When orthorhombic Nd$_{4}$GaSbS$_{9}$ in Aea2, no. 41 is calculated with r2SCAN meta-GGA, the VB1–VB2 splitting is 0.00 eV.

When triclinic C$_{16}$H$_{26}$Cl$_{2}$N$_{2}$O$_{16}$ in P$\bar{1}$, no. 2 is calculated with r²SCAN+rVV10, the second-order elastic constant C$_{44}$ is 10.5 GPa, the second-order elastic constant C$_{55}$ is 8.8 GPa, the second-order elastic constant C$_{66}$ is 10.9 GPa, the second-order elastic constant C$_{14}$ is 1.6 GPa, the second-order elastic constant C$_{15}$ is 0.4 GPa and the second-order elastic constant C$_{16}$ is -0.5 GPa.